According to r2SCAN, Ge4NbW [P4/mmm] has a ρλ product along [001] of 43.97 10⁻¹⁶ Ω m².
At the PBEsol level, CN2NbTi2 [I4/mmm] shows a ρλ product along [001] of 18.55 10⁻¹⁶ Ω m², a VRH Poisson's ratio of 0.222, a polycrystalline longitudinal sound velocity of 9.544 km/s, a polycrystalline transverse sound velocity of 5.703 km/s and an elastic-constant Debye temperature TD of 874.2 K.
At the LDA level, hexagonal tungsten carbide (at 2.5 GPa) shows a ρλ product along [001] of 26.73 10⁻¹⁶ Ω m².
According to PBEsol, α-tantalum hemicarbide [P-3m1] (-2.4% biaxial strain in the (0001) plane) has a ρλ product along [001] of 22.07 10⁻¹⁶ Ω m², an energy relative to the unstrained structure of 30.06 meV atom⁻¹ and an average in-plane stress (σxx + σyy)/2 (tensile > 0) of -15.24 GPa.
According to r2SCAN, CN2Nb2W [P-6m2] has a ρλ product along [001] of 274.1 10⁻¹⁶ Ω m².
At the r2SCAN level, LaNi2P2 [I4/mmm] (on the lattice of CaNi2P2) shows a ρλ product along [001] of 12.15 10⁻¹⁶ Ω m².
At the r2SCAN level, CsCl-type MgPd [Pm-3m] (+2% biaxial strain in the (001) plane) shows a ρλ product along [001] of 15.46 10⁻¹⁶ Ω m² and an average in-plane stress (σxx + σyy)/2 (tensile > 0) of 0.325 GPa.
At the r2SCAN level, hcp aluminum shows a ρλ product along [001] of 4.556 10⁻¹⁶ Ω m².
At the PBEsol level, Pt2Al3 [P-3m1] shows a ρλ product along [001] of 27.85 10⁻¹⁶ Ω m².
According to PBEsol, L11 CuPt (+3% biaxial strain in the (0001) plane, other dimensions held) has a ρλ product along [001] of 17.81 10⁻¹⁶ Ω m², an energy relative to the unstrained structure of 36.72 meV atom⁻¹ and an average in-plane stress (σxx + σyy)/2 (tensile > 0) of 13.50 GPa.
According to PBEsol, delta′-dititanium nitride has a ρλ product along [001] of 25.17 10⁻¹⁶ Ω m².
According to PBEsol, AuCuPd2Sn2 [P-3m1] has a ρλ product along [001] of 17.33 10⁻¹⁶ Ω m².
According to r2SCAN, B2Co2La [I4/mmm] (+2% uniaxial strain along [001]) has a ρλ product along [001] of 12.37 10⁻¹⁶ Ω m², an energy relative to the unstrained structure of 2.610 meV atom⁻¹ and a uniaxial stress (+ tensile, − compressive) of 3.224 GPa.
At the r2SCAN level, AlInNSb [R3m] shows a ρλ product along [001] of 65.34 10⁻¹⁶ Ω m².
At the PBEsol level, rutile-type ruthenium dioxide (+3% biaxial strain in the (001) plane) shows a ρλ product along [001] of 10.15 10⁻¹⁶ Ω m², an energy relative to the unstrained structure of 22.49 meV atom⁻¹ and an average in-plane stress (σxx + σyy)/2 (tensile > 0) of 10.52 GPa.
At the r2SCAN level, Nb2VCN2 [I4mm] shows a ρλ product along [001] of 9.359 10⁻¹⁶ Ω m².
According to PBEsol, GeNaZn [P4/nmm] has a ρλ product along [001] of 47.64 10⁻¹⁶ Ω m², a VRH Poisson's ratio of 0.274, a polycrystalline longitudinal sound velocity of 3.789 km/s, a polycrystalline transverse sound velocity of 2.115 km/s and an elastic-constant Debye temperature TD of 258.9 K.
At the r2SCAN level, D022 titanium trialuminide shows a ρλ product along [001] of 15.02 10⁻¹⁶ Ω m².
According to r2SCAN, CaP2Ru2 [I4/mmm] has a ρλ product along [001] of 14.48 10⁻¹⁶ Ω m².
According to r2SCAN+SOC, Ti2HfCN2 [I4mm] has a ρλ product along [001] of 18.66 10⁻¹⁶ Ω m².
According to r2SCAN, cubic rhenium trioxide (-3% biaxial strain in the (111) plane) has a ρλ product along [001] of 12.19 10⁻¹⁶ Ω m², an energy relative to the unstrained structure of 24.53 meV atom⁻¹ and an average in-plane stress (σxx + σyy)/2 (tensile > 0) of -10.09 GPa.
According to r2SCAN, CN2Nb2Zr [P3m1] has a ρλ product along [001] of 7.907 10⁻¹⁶ Ω m².
According to PBEsol, Ta2Si [I4/mcm] has a ρλ product along [001] of 16.11 10⁻¹⁶ Ω m².
At the PBEsol level, CMo2NZr2 [I-4m2] (on the lattice of Ti2Mo2CN) shows a ρλ product along [001] of 14.61 10⁻¹⁶ Ω m².